DFT results

crystal, symmetry, functional, result
potassium oxide (KO2), C2/c, HSE, largest absolute integrated magnetization in any O atomic sphere 0.32 μ_B
V4O3F9, P1, HSE, largest absolute integrated magnetization in any V atomic sphere 1.43 μ_B; largest absolute integrated magnetization in any O atomic sphere 0.18 μ_B
platinum chromium oxide (PtCr2O6), Pnnm, HSE, largest absolute integrated magnetization in any Cr atomic sphere 1.86 μ_B
sodium yttrium fluoride (Na3YF8), Immm, HSE, largest absolute integrated magnetization in any F atomic sphere 0.27 μ_B
strontium calcium cobalt fluoride (SrCaCoF6), P-31c, HSE, largest absolute integrated magnetization in any Co atomic sphere 2.67 μ_B
Ca2AgMnCl8, P2/m, HSE, largest absolute integrated magnetization in any Mn atomic sphere 4.46 μ_B; largest absolute integrated magnetization in any Ag atomic sphere 0.42 μ_B; largest absolute integrated magnetization in any Cl atomic sphere 0.13 μ_B
Ag3WBr2Cl6, C2/m, HSE, largest absolute integrated magnetization in any W atomic sphere 0.67 μ_B
Cs2TaAt6, I4/mmm, HSE, largest absolute integrated magnetization in any Ta atomic sphere 0.73 μ_B
francium europium tungsten oxide (FrEuW2O8), C2/c, HSE, largest absolute integrated magnetization in any Eu atomic sphere 5.91 μ_B
CsCoAsCl6, C2, HSE, largest absolute integrated magnetization in any Co atomic sphere 2.69 μ_B
BaCu2F6, P21/m, HSE, largest absolute integrated magnetization in any Cu atomic sphere 0.82 μ_B
Rb2MnBrCl5, I4mm, HSE, largest absolute integrated magnetization in any Mn atomic sphere 3.24 μ_B
calcium titanium vanadium oxide (Ca2TiVO6), P21/m, HSE, largest absolute integrated magnetization in any V atomic sphere 0.77 μ_B
silver nickel chloride (Ag6NiCl12), R-3, HSE, largest absolute integrated magnetization in any Ni atomic sphere 1.68 μ_B
Ca4Mg3FeSi8O24, P1, HSE, largest absolute integrated magnetization in any Fe atomic sphere 3.45 μ_B
MnGaF5, Immm, HSE, largest absolute integrated magnetization in any Mn atomic sphere 4.17 μ_B
3C-SrIrO3, -, HSE, largest absolute integrated magnetization in any Ir atomic sphere 0.50 μ_B; largest absolute integrated magnetization in any O atomic sphere 0.11 μ_B
barium iron indium oxide (Ba3Fe2InO8), P-3m1, HSE, largest absolute integrated magnetization in any Fe atomic sphere 3.44 μ_B; largest absolute integrated magnetization in any O atomic sphere 0.12 μ_B
rubidium copper nickel fluoride (Rb2CuNi3F12), R-3m, HSE, largest absolute integrated magnetization in any Ni atomic sphere 1.50 μ_B; largest absolute integrated magnetization in any Cu atomic sphere 1.26 μ_B
nickel cobalt oxide (Ni2Co3O8), P-1, HSE, largest absolute integrated magnetization in any Ni atomic sphere 1.51 μ_B; largest absolute integrated magnetization in any Co atomic sphere 0.61 μ_B; largest absolute integrated magnetization in any O atomic sphere 0.40 μ_B
barium vanadium oxide (Ba2VO4), I4/mmm, HSE, largest absolute integrated magnetization in any V atomic sphere 0.78 μ_B
manganese titanium fluoride (MnTiF6), Fm-3m, HSE, largest absolute integrated magnetization in any Mn atomic sphere 4.27 μ_B
FeAl2O4, I41/amd, HSE, largest absolute integrated magnetization in any Fe atomic sphere 3.32 μ_B
Cs3K(NO3)2, P-3m1, HSE, largest absolute integrated magnetization in any N atomic sphere 0.28 μ_B; largest absolute integrated magnetization in any O atomic sphere 0.10 μ_B
calcium iron oxide (Ca2FeO4), I4/mmm, HSE, largest absolute integrated magnetization in any Fe atomic sphere 3.45 μ_B
NH4NiGa2(PO4)3·2H2O, C2/c, HSE, largest absolute integrated magnetization in any Ni atomic sphere 1.74 μ_B
strontium nickel iridium oxide (SrNiIrO6), P312, HSE, largest absolute integrated magnetization in any Ir atomic sphere 1.16 μ_B; largest absolute integrated magnetization in any O atomic sphere 0.21 μ_B
C8H12CuN6O8, P21/c, HSE, largest absolute integrated magnetization in any Cu atomic sphere 0.76 μ_B
rubidium nickel oxide (Rb8Ni3O8), C2/m, HSE, largest absolute integrated magnetization in any Ni atomic sphere 1.80 μ_B; largest absolute integrated magnetization in any O atomic sphere 0.39 μ_B
rubidium chromium fluoride (RbCr3F9), P6/mmm, HSE, largest absolute integrated magnetization in any Cr atomic sphere 2.72 μ_B
thallium iron fluoride (Tl2FeF5), P4/mmm, HSE, largest absolute integrated magnetization in any Fe atomic sphere 4.08 μ_B; largest absolute integrated magnetization in any F atomic sphere 0.10 μ_B
rubidium gold fluoride (RbAu2F8), P-1, HSE, largest absolute integrated magnetization in any Au atomic sphere 0.20 μ_B; largest absolute integrated magnetization in any F atomic sphere 0.13 μ_B